First-principles data

Q: What does r2SCAN give for Ag16Hg8AuGe7S32 [No. 1]?
A: The density ρ is 5.68 g/cm^3, the decomposition energy (negative if stable) is 32 meV/atom, the cohesive energy per atom is 2.98 eV atom⁻¹ and the D(E_F) is 0.00 per eV per atom.